{"compound": "2H-carborundum", "method": "r2SCAN", "bulk modulus [GPa]": 228, "expt.": "SiC (phase not stated): bulk modulus = 230.2 GPa (Birch-Murnaghan fit to 68.4 GPa with K0' = 4, diamond anvil cell compression)"}
{"compound": "HfNbCr4", "space_group": "#216", "method": "PBEsol", "bulk modulus [GPa]": 226}
{"compound": "Co2TeSeS2", "space_group": "#4", "system": "2 + 2 superlattice", "method": "MACE-MPA-0 (machine-learned potential)", "bulk modulus [GPa]": 107}
{"compound": "Zr2PdAuGa2", "space_group": "P-3m1", "system": "2 + 2 superlattice", "method": "PET-OMAD-S (machine-learned potential)", "bulk modulus [GPa]": 124}